TiTaNbN3 [C2/c] by DFT-PBEsol => density of states within about 0.4 eV of the Fermi energy 0.396 states/eV per atom, relative energy vs. Imm2 ordering -5.712 meV atom⁻¹
Ir2Co3 [Immm], -2.25% biaxial strain in the (001) plane, other dimensions held by DFT-r2SCAN => magnetization M 1.19 Bohr magnetons per atom